optB88-vdW//r2SCAN+rVV10 run on methyl-terminated amorphous SiO2 with residual OH (2.8 Si-CH3 and 1.4 OH per nm²), a model of SiOCH, reaction C3H9OSi* + H* → C3H10OSi at a full inhibitor layer of hexamethyldisilazane (bound by SiMe3(NHSiMe3) + H* → SiC3H9* + SiC3H11N; 0.7 per nm²), 1.45 nm² cell (remark: r2SCAN+rVV10 missed its lab check on layers' densities and losses; from a constrained structure, not a true saddle; one patch of a glass that a learned potential made; the products lie above the transition state; the saddle may be that of another motion; the slab may have a lower form) finished: energy barrier = 5.29 eV
HSE run on 4H-SiC in P63mc, Fe on Si's site, 4H polytype, charge -2, spin 2, on the hexagonal site of Si, about Cs symmetry, nucleus: Fe with 4 C at 2.04 to 2.05 Å, part of the defect and with the most spin (remark: transition-metal guests' couplings missed their lab check; sensitive to the k-mesh; the orbital term is left out, and may be large) finished: principal component of the ⁵⁷Fe hyperfine tensor (smallest in absolute value) = 0.72 MHz, principal component of the ⁵⁷Fe hyperfine tensor (second largest in magnitude) = -15.5 MHz, principal ⁵⁷Fe hyperfine coupling constant of largest magnitude = -15.5 MHz, ⁵⁷Fe Fermi contact hyperfine term due to core spin polarization = -27.3 MHz